First-principles data

crystal, case, functional, Bader charge of Zr (one atom 2.1 Å from the defect's centre) [e], Bader charge of Zr (mean over 2 atoms 2.2 Å from the defect's centre) [e], Bader charge of O (mean over 3 atoms 2.5 Å from the defect's centre) [e], Bader charge of O (one atom 2.7 Å from the defect's centre) [e], Bader charge of Zr (one atom 2.8 Å from the defect's centre) [e], Bader charge of O (one atom 2.8 Å from the defect's centre) [e]
m-zirconia, "pair made of C at the O position and a H interstitial defect, defect charge -1, O site with CN = 4, host d(O–Zr) = 2.15–2.27 Å", r2SCAN meta-GGA, 2.53, 2.56, -1.32, -1.36, 2.58, -1.30